Crystal	Space group	System	Method	Result
Sr2ScNbO6	P21/c	-	HSE	volume per atom 13 Å3/atom
Ti4GeSi7	P-1	(2-13) surface	r²SCAN	vacuum work function 4.5 eV